Computed values

crystal & space group & system & functional & remark & result \\
\hline
organosilicate glass (SiCOH) with CH2 as a quarter of its bridges (modelled as Si32C16O48H32) & - & reaction Si-C + H2S → Si-SH + H-C of one molecule with one Si-C bond, at one 1.87 Å bond picked for a low transition state, with the attacked Si bonded to 2 O and 2 C, and the leaving C to 2 H and 2 Si at angles of 109°, 110° and 111° to the bond & transition-state theory on r2SCAN+rVV10 & not checked against measurements; the glass is a bond-switching model; no tunnelling or back reaction & log10 of the pre-exponential factor in s⁻¹ at 900 °C, including the zero-point contribution 12.1 \\
wurtzite AlN & P63mc & Cr on Al's site, charge -2, spin 5/2, about C3v symmetry, nucleus: Al with 4 N at 1.87 to 1.90 Å, 5.3 Å from the atom with the most spin, mean of 6 alike & PBEsol on HSE06 geometries & the isotropic part lacks core polarization & ²⁷Al Fermi contact coupling A_iso 1.94 MHz; ²⁷Al anisotropic hyperfine constant b (A∥ = a + 2b) 0.17 MHz \\
pristine Si0.5Ge0.5(100) in the p(2×2) asymmetric-dimer configuration & - & one impact of a neutral 15 eV Ar atom, incident along the normal, aimed at a point 0.1 Å from the highest Si atom, on a line that passes 0.10 Å from Si 0.9 Å below the top and 1.97 Å from Ge 3.1 Å below the top, slab at 0 K & r2SCAN molecular dynamics & not checked against measurements; not converged with the k-mesh; one trajectory, not a mean & number of the slab's bonds left broken between the atoms that remain, after relaxing 3; number of new slab bonds among the atoms that stay, after relaxing 4 \\
WBr5 adsorbed on Si-terminated tetragonal WSi2(112) precovered with 6.4 Cl per nm² & - & 1.24 nm² cell & optB88-vdW//rev-vdW-DF2 & the layer has a lower arrangement that the search missed; may include a further rebuilding of the surface; a rough estimate, and no saddle & energy cost of forcing the molecule through the layer, with respect to the gas 0.09 eV \\